crystal & space group & functional & remark & result \\
\hline
KLiInBr$_3$ & P2$_1$/m & r²SCAN+rVV10 & - & number of electrons in occupied 3p states per K atom 6.0; normalized first moment of the occupied K 3p projected density of states about the VBM -12.97 eV; number of electrons in occupied 5s states per In atom 1.9; normalized first moment of the occupied In 5s projected density of states about the VBM -2.21 eV; number of electrons in occupied 5p states per In atom 0.9; number of electrons in occupied 4p states per Br atom 5.6 \\
CuScSnTe3 & Pnma & r²SCAN+rVV10 & - & number of electrons in occupied 3d states per Cu atom 9.8; normalized first moment of the occupied Cu 3d projected density of states about the VBM -2.61 eV; number of electrons in occupied 3d states per Sc atom 1.8; normalized first moment of the occupied Sc 3d projected density of states about the VBM -2.47 eV; number of electrons in occupied 5s states per Sn atom 1.9; normalized first moment of the occupied Sn 5s projected density of states about the VBM -6.44 eV \\
ScNbFe4 & F-43m & DFT-HSE06 & - & calculated band-gap energy 0.00 eV \\
C$_{15}$H$_{23}$NO & C2 & r²SCAN+rVV10 & - & volume 8.3 Å³ per atom \\
ScPd3Au2 & Cmmm & DFT-r2SCAN & - & C$_{44}$ 66.6 GPa; C$_{55}$ 82.1 GPa; C$_{66}$ 69.3 GPa \\
Li$_2$CaTiO$_4$ & I$\bar{4}$2m & DFT-r2SCAN & - & number of electrons in occupied 3d states per Ti atom 2.1; normalized first moment of the occupied Ti 3d projected density of states about the VBM -2.18 eV; number of electrons in occupied 2p states per O atom 5.1; normalized first moment of the occupied O 2p projected density of states about the VBM -1.50 eV \\
Y$_{14}$Ge$_4$O$_{29}$F$_5$ & P1 & r²SCAN shifted to the HSE06 gap & - & refractive index at 589 nm nearly normal to the ac plane 1.97; n (E ∥ a, λ = 589 nm) 2.02; refractive index at 589 nm nearly normal to the ab plane 2.11 \\
PtCu$_3$ & I4/mmm & DFT-r2SCAN & metallic, and in good metals electrons carry most of the heat & electronic thermal conductivity from the Wiedemann–Franz law at 300 K 260 W m⁻¹ K⁻¹; bulk modulus divided by modulus of rigidity 3.33; longitudinal sound velocity v$_L$ 4.55 km s⁻¹; transverse speed of sound 2.11 km s⁻¹; v$_m$ 2.38 km s⁻¹; characteristic Debye temperature Θ 304 K; κ$_{min}$ 0.90 W m⁻¹ K⁻¹ \\
Lu3Y13O24 & P1 & DFT-r2SCAN & - & electron band mass 0.55 m₀ \\
C$_8$H$_4$Br$_6$ & C2/c & r²SCAN+rVV10 & - & mean Bader basin volume V$_{Bader}$ of C 9.7 Å^3; mean Bader basin volume V$_{Bader}$ of H 5.9 Å^3; mean Bader basin volume V$_{Bader}$ of Br 33.8 Å^3 \\
MnInO$_3$ & P$\bar{1}$ & r²SCAN+U & - & dE_g/dP -11.7 meV/GPa; calculated hydrostatic deformation potential of the gap (dE_g/dlnV) 1.87 eV; calculated direct-gap volume deformation potential a$_V$ 1.45 eV; d ln M/d ln V 0.26; bulk modulus B 160 GPa \\
Ca$_3$Fe$_2$(SeO$_3$)$_6$ & R$\bar{3}$c & r²SCAN+U & - & dE_g/dP -5.6 meV/GPa; calculated hydrostatic deformation potential of the gap (dE_g/dlnV) 0.30 eV; calculated direct-gap volume deformation potential a$_V$ -0.29 eV; d ln M/d ln V 0.00; bulk modulus B 54.1 GPa \\
AgAlP2O7 & P21/c & r²SCAN+SOC & - & SOC-induced valence-band spin splitting 0.00 meV; spin-splitting parameter α of the valence band 0.00 eV Å; spin splitting Δ$_{CB}$ 0.00 meV; spin-splitting strength α in the conduction band 0.00 eV Å \\
MnPdAuZn & I$\bar{4}$m2 & DFT-r2SCAN & - & mean net atomic charge of Mn from Bader analysis 0.90 e; mean net atomic charge of Pd from Bader analysis -0.49 e; mean net atomic charge of Au from Bader analysis -0.81 e; mean net atomic charge of Zn from Bader analysis 0.40 e \\
NaTlS$_2$O$_7$ & P$\bar{1}$ & DFT-r2SCAN & - & S–O nearest-neighbor distance 1.44 Å; Na–O nearest-neighbor distance 2.30 Å; Tl–O nearest-neighbor distance 2.79 Å \\
Y7Hf & Fm-3m & DFT-r2SCAN & - & ΔE$_f$ 0.15 eV per atom \\
ScCuP$_2$ & P4/nmm & DFT-r2SCAN & - & bare plasma frequency ω$_{pl}$ 5.15 eV; Fermi velocity v$_F$ (rms) 9.14 ×10⁵ m/s; bulk resistivity × electron mean free path 18.6 ×10⁻¹⁶ Ω m²; lowest plasma frequency ω$_p$ 1.55 eV; largest intraband plasma frequency 6.22 eV; ρλ product along the best axis 12.9 ×10⁻¹⁶ Ω m² \\
VAlB$_4$ & P6/mmm & DFT-r2SCAN & - & volume 8.2 Å³ per atom \\
Ta5Ru6Ge & Immm & DFT-r2SCAN & - & Ta 5d partial density of states at the Fermi level per eV per Ta atom 0.83; Ru 4d partial density of states at the Fermi level per eV per Ru atom 0.65; Ge 4s partial density of states at the Fermi level per eV per Ge atom 0.076; Ge 4p partial density of states at the Fermi level per eV per Ge atom 0.31 \\
NiMn(PO4)2 & R3 & r²SCAN+U & - & energy above the ground-state hull 44 meV atom⁻¹; calculated density 3.69 g/cm3 \\
Tl$_2$InPuCl$_6$ & P2$_1$/c & r²SCAN+U & - & Pu-projected spin moment magnitude from a calculation with spin-orbit coupling 4.55 μB; total spin magnetic moment with spin-orbit coupling 4.85 μB per formula unit \\
C$_{11}$H$_{10}$ClCuN$_3$O$_2$ & P$\bar{1}$ & r²SCAN+rVV10 & - & C$_{45}$ -1.5 GPa; C$_{46}$ -0.7 GPa; C$_{56}$ -1.9 GPa \\
TaV2WMo5 & Cmc21 & DFT-r2SCAN & - & mean net atomic charge of Ta from Bader analysis 0.29 e; mean net atomic charge of V from Bader analysis 0.63 e; mean net atomic charge of W from Bader analysis -0.50 e; mean net atomic charge of Mo from Bader analysis -0.21 e \\
BiPuO4 & I41/amd & DFT-r2SCAN & - & calculated band-gap energy 0.00 eV \\